Q: What does DFT-r2SCAN give for Pt5InBi (space group P4/mmm)?
A: The D_calc is 16.94 g cm⁻³, the energy relative to competing phases is 56 meV atom⁻¹, the cohesive energy is 5.00 eV atom⁻¹ and the DOS at the Fermi level is 0.32 per eV per atom.

Q: What does DFT-r2SCAN give for NaN3 (space group C2/m)?
A: The D_calc is 1.93 g cm⁻³, the energy relative to competing phases is -20 meV atom⁻¹ and the cohesive energy is 3.99 eV atom⁻¹.
Measurements on NaN3 (R-3m) find a density of 1.8 g/cm³.